First-principles data

formula & system & theory & remark & result \\
\hline
H/Si(110) (H-capped everywhere but the reacting site) & band of the Si-H stretch of SiH bonded to Ge and two Si (one mode per cell) at the reacting site after the step SiH2Cl* → SiH* + HCl(g) (at two bonded surface atoms (Ge-SiH2Cl and Ge-H)), cell area 1.3 nm² & r²SCAN+rVV10 & the product may have lower forms & average interatomic distance in the bonds that stretch 1.495 Å; bond-projected interatomic force constant in Cartesian coordinates 15.8 eV/Å² \\
amorphous SiO$_{2}$ slab bearing 4.1 OH per square nanometer of surface & band of the O-H stretch of OH bonded to Si (2 modes per cell) at the reacting site before the step O-H* + SiPh(OMe)3 → O-SiPh(OMe)2* + MeOH, cell area 1.5 nm² & PBEsol & one small patch, and a learned potential made the glass & average interatomic distance in the bonds that stretch 0.970 Å \\